PBEsol predicts that the band of the bend of OH bonded to In and Zn (the lower in wavenumber of 2 such; one mode per cell) at the reacting site after the step O-H* + O-AlMe2* → (O)2AlMe* + CH4 (earlier: AlMe3 monomer binds at O-H and loses Me as CH4) on amorphous InGaZnO<sub>4</sub> with a surface OH density of 6.9 nm⁻² (1.2 nm² supercell) (remark: not checked against measurements; one small patch, and a learned potential made the glass; another conformer than in r2SCAN+rVV10; the product may have lower forms; less sure, as it couples to atoms that were held; rough, from few k-points) has a sum of the two in-plane components of the infrared intensity per cell of 68 km/mol.
r2SCAN+rVV10 gives the band of the symmetric Si-Cl stretch of Cl bonded to Si (one mode per cell) at the reacting site before the step O-SiHCl2* + H2O → O-SiHCl(OH)* + HCl (earlier: SiHCl3 binds at O-H and loses Cl as HCl) on amorphous SiO<sub>2</sub> with a surface OH density of 4.1 nm⁻² (1.5 nm² supercell) (remark: not checked against measurements; one small patch, and a learned potential made the glass; less sure, as it couples to atoms that were held) an IR intensity per cell with the field normal to the surface of 0.0 km/mol.
PBEsol gives the band of the bend of SiH bonded to Ge and two Si (mixed with the bend of SiH bonded to three Si; 3 modes per cell) beside the reacting site before the step SiH2Cl2(g) → SiHCl2* + H* (at two bonded surface atoms (bare Ge and bare Ge)) on otherwise H-terminated Si(110) (1.3 nm² supercell) (remark: not checked against measurements; rough, from few k-points) a sum of the two in-plane components of the infrared intensity per cell of 830 km/mol.
r2SCAN+rVV10 gives the band of the C-H stretch of CH3 bonded to Ru and Si (the highest in wavenumber of 3 such; 2 modes per cell) at the reacting site before the step Cl* + SiMe3* → SiMe3Cl (earlier: SiMe3Cl dissociates at its bond to Cl) on Ru(0001) with no preadsorbed species (1.0 nm² supercell) (remark: not checked against measurements) an IR intensity per cell with the field normal to the surface of 5.0 km/mol.
rev-vdW-DF2 predicts that the band of the rock of BH2 bonded to Si (one mode per cell) at the reacting site after the step BH3(g) → BH2* + H* (at the two atoms of one dimer (bare Si and bare Si)) on clean Si0.25Ge0.75(001)-2×1 (2.5 nm² cell) (remark: not checked against measurements; the product may have lower forms) has an IR intensity per cell with the field normal to the surface of 0.0 km/mol.
r2SCAN+rVV10 gives the band of the scissor of CH2 bonded to two C (one mode per cell) at the reacting site after the step O-H* + Ru(EtCp)2 → O-Ru(EtCp)* + EtCpH on OH-terminated α-Al<sub>2</sub>O<sub>3</sub>(0001) with 15.3 bridging OH nm⁻² (1.4 nm² supercell) (remark: not checked against measurements; the product may have lower forms) an IR intensity per cell with the field normal to the surface of 0.0 km/mol.
PBEsol predicts that the band of the Si-Cl stretch of Cl bonded to Ir and Si (mixed with the symmetric Ir-Si stretch of SiH bonded to Cl and two Ir; the higher in wavenumber of 2 such; one mode per cell) at the reacting site before the step SiH2Cl* → SiH2* + Cl* (earlier: SiH2Cl2 dissociates at its bond to Cl) on bare Ir(111) (1.0 nm² cell) (remark: not checked against measurements; one H had left the Si atom beforehand, which the equation doesn't show) has an IR intensity per cell with the field normal to the surface of 11 km/mol.
r2SCAN+rVV10 predicts that the band of the rock of NH2 bonded to Si (mixed with the bend of CH bonded to two C and Ru; 2 modes per cell) at the reacting site after the step N-H* + Ru(EtCp)(dmpd) → N-Ru(EtCp)* + Hdmpd (dmpd = 2,4-dimethylpentadienyl) on β-Si3N4(0001) with 6.0 NH2 and 6.0 NH per nm² (1.5 nm² cell) (remark: not checked against measurements; the product may have lower forms) has an IR intensity per cell with the field normal to the surface of 41 km/mol.
r2SCAN+rVV10 gives the band of the Hf-F stretch of F bonded to Hf and Mo (mixed with the Hf-F stretch of F bonded to two Hf; the 3rd highest in wavenumber of 3 such; one mode per cell) at the reacting site after the step MoF6 → MoF5* + F* on clean monoclinic HfO<sub>2</sub>(-111) surface (1.3 nm² supercell) (remark: not checked against measurements; other bonds also changed, which the equation doesn't show; the product may have lower forms; less sure, as it couples to atoms that were held) an IR intensity per cell with the field normal to the surface of 14 km/mol.
PBEsol predicts that the band of the antisymmetric deformation of GeH3 bonded to Ge (4 modes per cell) at the reacting site after the step Ge2H6(g) → GeH3* + GeH3* (at the two atoms of one dimer (bare Ge and bare Ge)) on Ge(001)-2×1 with all other surface sites capped by H (2.6 nm² supercell) (remark: not checked against measurements; the product may have lower forms) has an IR intensity per cell with the field normal to the surface of 2.1 km/mol.
r2SCAN+rVV10 predicts that the band of the umbrella of CH3 bonded to Al and Rh (one mode per cell) at the reacting site before the step Cl* + AlMe2* → AlMe2Cl (earlier: AlMe2Cl monomer dissociates at its bond to Cl) on Rh(111) with no preadsorbed species (1.0 nm² supercell) (remark: not checked against measurements) has an IR intensity per cell with the field normal to the surface of 0.2 km/mol.